Calculations on an O atom (bonded to 1 In and 2 Zn; 3.73 Å from the defect) at an O vacancy holding two H (charge +2; as one H on metal and a hydroxyl; the missing O was bonded to 2 In and 2 Zn; nearest metals In at 2.1 Å, Zn at 2.1 Å, Zn at 2.4 Å, In at 2.8 Å and Zn at 3.0 Å) in a-In-Zn-O (cation ratio In:Zn = 1:2) with LAK on r²SCAN geometries (remark: such values missed their lab check; a learned potential made the glass) yield a C_Q(¹⁷O) of -2.80 MHz.
With HISS, we obtain for F on O's site in amorphous In-Zn oxide (In:Zn = 1:3) (remark: a learned potential made the glass; not checked against measurements; the sites that gave a value needn't be typical) a σ(ΔE_rxn) over sites for filling V_O from ½F2 (q = 0 → +1, E_F = E_C) of 0.34 eV and a σ(ΔE_rxn) over sites for filling V_O from ½F2 (q = +2 → +1, E_F = E_C) of 0.41 eV.
Calculations on N2* on Si/Ti-terminated Ti5Si3(0001) with detailed balance with unit sticking on r²SCAN+rVV10//rev-vdW-DF2 (remark: the same calculation in rev-vdW-DF2 missed its lab check on binding energies; run without spin, with rev-vdW-DF2's change with spin added; the program warned about an electronic state) yield a log10 of the desorption rate constant in s⁻¹ at 200 °C of -10.6, a log10 of the desorption rate constant in s⁻¹ at 300 °C of -5.9 and a log10 of the desorption rate constant in s⁻¹ at 400 °C of -2.6.
With harmonic transition-state theory on rev-vdW-DF2, we obtain for the decomposition of surface-bound SiH4 to surface-bound SiH3 and H on Ru(10-15) with 5.9 coadsorbed Si atoms per nm² (periodic surface cell of 1.35 square nanometres) (remark: this method missed its lab check on clean surfaces' barriers; it may split as it lands; no saddle was found on the path) a log10 of the rate constant of the forward reaction in s⁻¹ at 200 °C of 12.6, a log10 of the rate constant of the forward reaction in s⁻¹ at 300 °C of 12.7 and a log10 of the rate constant of the forward reaction in s⁻¹ at 400 °C of 12.8.
Calculations on the band of the Hf-O stretch of O bonded to Hf (one mode per cell) at the reacting site after the step O-HfCl3* + O → O-HfOCl2* + Cl (earlier: HfCl4 binds at O-H and loses Cl as HCl) on hydroxylated (101) face of α-cristobalite SiO2 with 4.9 OH nm⁻² present as single silanols (slab model with a cell area of 1.6 nm²) with r²SCAN+rVV10 (remark: the product may have lower forms) yield a ⟨d⟩ of the stretching bonds of 1.977 Å and a Cartesian interatomic force constant along the bond of 17.4 eV/Å².
With r2SCAN, we obtain for an O atom (bonded to 3 In and 1 Ga at 1.98 to 2.18 Å) in amorphous In-Ga oxide (In:Ga = 3:1) (defect-free, quenched sample 8) (remark: such values missed their lab check; a learned potential made the glass) a C_Q(¹⁷O) of -1.12 MHz and an asymmetry parameter of the nuclear quadrupole interaction of 0.85.
With LAK on r²SCAN geometries, we obtain for GaP (F-43m) with Mg on 1.56% of the Ga sites (3.9×10²⁰ cm⁻³) (periodic array of neutral dopants, at the undoped r2SCAN lattice, no spin-orbit coupling) (remark: the same calculation in HSE06 missed its lab check) a rigid-band optical mass of the undoped host at the same hole density of 0.473 m_e and an unscreened free-carrier plasma energy from rigid emptying of the undoped host's valence bands to the same hole concentration of 1.06 eV.
Calculations on an O atom (bonded to 3 Ga at 1.88 to 1.91 Å) in a-Ga-Zn-O (cation ratio Ga:Zn = 5:1) (no defects, quench #5) with HSE06 on r²SCAN geometries (remark: such values missed their lab check; a learned potential made the glass) yield a C_Q(¹⁷O) of 6.32 MHz.
Calculations on an O atom (bonded to 4 In at 2.10 to 2.34 Å) in a-In-Zn-O (cation ratio In:Zn = 5:1) (no defects, quench #4) with HSE06 on r²SCAN geometries (remark: such values missed their lab check; a learned potential made the glass) yield a C_Q(¹⁷O) of 2.59 MHz.
Calculations on the (Lu_Hf + C_O) complex in monoclinic HfO2 [No. 14] (charge 0, spin 1/2, on the O site with 3 Hf at a mean 2.08 Å, about C1 symmetry, nucleus: Hf with 7 O at 2.04 to 2.24 Å, 3.14 Å from the atom with the most spin) with DD-PBE0 on HSE06 geometries yield a net spin within the atom's Voronoi cell of 0.010 electrons.
With LAK on r²SCAN+rVV10 geometries, we obtain for niobium-doped 2H-MoS2 (P63/mmc) at a doping level of 5.8×10²⁰ atoms/cm³ (3.12% Mo-site substitution) (bulk layered compound, periodic impurities in the neutral charge state, lattice vectors from r2SCAN+rVV10 before doping, SOC off) (remark: not checked against measurements) a hole Fermi energy E_v − E_F of the undoped host at equal hole density in the rigid-band approximation of 0.324 eV and a density of states at E_F with the host bands unperturbed and E_F shifted to give the same hole concentration of 2.9e+21 per eV per cm³.
With HSE06, we obtain for Si on Ga's site next to a vacancy of Ga in zinc-blende GaAs [F-43m] (in its lowest form at each charge) (remark: it may have changed its form) a charge transition level ε(-1/-2) relative to the VBM at -2% biaxial strain in the (001) plane, most favorable defect orientation of 0.491 eV.
With DD-PBE0 on HSE06 geometries, we obtain for a vanadium atom occupying a Si lattice site adjacent to a Ga atom occupying a Si lattice site in 4H-SiC (4H polytype, charge -1, spin 1/2, on the hexagonal site of Si and the quasi-cubic site of Si, about Cs symmetry, nucleus: C with 3 Si at 1.87 Å and 1 V at 1.97 Å, 1.97 Å from the atom with the most spin, mean of 2 alike) a ¹³C isotropic hyperfine parameter a_iso of -15.9 MHz, a ¹³C anisotropic hyperfine parameter b (A∥ = a + 2b) of 0.84 MHz and a net spin within the atom's Voronoi cell of -0.008 electrons.
Calculations on the (Y_Ti + N_O) complex in anatase (TiO2) (charge -1, spin 1/2, about C2v symmetry, nucleus: O with 3 Ti at 1.92 to 1.98 Å, 2.93 Å from the atom with the most spin, mean of 2 alike) with r²SCAN on HSE06 geometries (remark: this charge is never the stable one) yield a nuclear quadrupole coupling constant of ¹⁷O of -1.51 MHz and a net spin within the atom's Voronoi cell of -0.002 electrons.
With ωB97M-V//ωB97X-D3(BJ), we obtain for the gas-phase dissociative electron attachment e⁻ + MnEt(CO)5 → Mn(CO)5 + C2H5⁻ (remark: not checked against measurements) a thermochemical reaction threshold ΔE(0 K) of 2.07 eV.
With optB88-vdW on rev-vdW-DF2 geometries, we obtain for an ordered monolayer of the thiol C6HF5S (R-SH → RS* + ½ H2, R = pentafluorophenyl) on Ni(111) (clean surface) (3.85 molecules/nm², 2 per cell) (remark: not checked against measurements; noisy by about 0.05 eV) a φ (uncoated substrate) of 5.38 eV.